Calculated properties

| compound | space group | method | remark | magnetization M [Bohr magnetons per atom] |
|---|---|---|---|---|
| YCu3InTc3O12 | R-3 | r²SCAN+U | - | 0.3 |
| MnTiN | P4/mmm | r2SCAN | - | 0.0 |
| Sn(OH)Br | P212121 | r²SCAN+rVV10 | - | 0.0 |
| Ti3Si | I-42m | r2SCAN | the magnetic order is undecided | 0.0 |
| Ti3CrN | Pm-3m | r2SCAN | - | 0.6 |
| Li2PmTl | Fm-3m | r²SCAN+rVV10 | 4f moments left out | 0.0 |
| BeGeW2Te6 | Cmmm | r²SCAN+rVV10 | - | 0.0 |
| IrAsO5 | C2/m | r²SCAN+rVV10 | the magnetic order is undecided | 0.3 |
| Sc3Co2Pd4Sn3 | I4/mmm | r2SCAN | the magnetic order is undecided | 0.2 |
| PbCuO2 | P-3m1 | r²SCAN+U+rVV10 | - | 0.0 |
| tin monocarbide (SnC) | R-3m | r²SCAN+rVV10 | - | 0.0 |
| Na3HfRuO6 | R-3c | r2SCAN | - | 0.0 |
| CaNb2S6 | P21/c | r2SCAN | - | 0.0 |
| CuAs2 | P21/c | HSE06 | - | 0.0 |
| SiSe3 | Pc | r²SCAN+rVV10 | - | 0.0 |
| Y6Fe2Ga | Immm | r2SCAN | - | 0.0 |